Calculated properties

Crystal & Symmetry & Case & Functional & Result & lab value \\
\hline
ZrF₄ & Ccce & freestanding sheet, 2 monolayers & r2SCAN+D3(BJ)-ATM & ionization potential 10.4 eV & - \\
Ga₈Te₃SeS₄ & P1 & neutral Teᵢ, 32 atoms per supercell, pure elements as reference & rVV10 & formation energy 2.0 eV & - \\
K2NiF4-type Sr₂VO₄ & - & Mo_V, sublattice concentration 1/5 & r²SCAN & density of states within about 0.4 eV of the Fermi level 0.220 states/eV per atom; spin polarisation near the Fermi level 74.72 %; net spin moment of the cell 5.869 μB; largest spin moment on one atom 1.055 μB & - \\
MnFeGe & Pnma & - & mBEEF & density of states within about 0.4 eV of the Fermi level 0.365 states/eV per atom; spin polarisation near the Fermi level -24.15 %; largest spin moment on one atom 3.315 μB & - \\
Ca₄MnCu₅Ni₂As₈ & I4̄2m & - & PET-OMat-S (machine-learned potential) & transverse speed of sound in a polycrystal 2.298 km/s; elastic Debye temperature 293.8 K & - \\
wurtzite-stannite MgCu₂SiS₄ & - & Ag_Cu, 25% Ag substitution & HSE06 & calculated widest gap near the Fermi level 2.951 eV; calculated gap between filled and empty levels 2.951 eV & undoped MgCu2SiS4 (orthorhombic, Pmn21): band gap 3.2 eV \\
Fe₆Co₂N(101) & I4/mmm & 8.2 Å thin film & r²SCAN & work function 4.7 eV & - \\
TiTa₄Mo₅(110) & P4/mmm & 9.0 Å thin film & HSE03 & calculated band gap 0.0 eV & - \\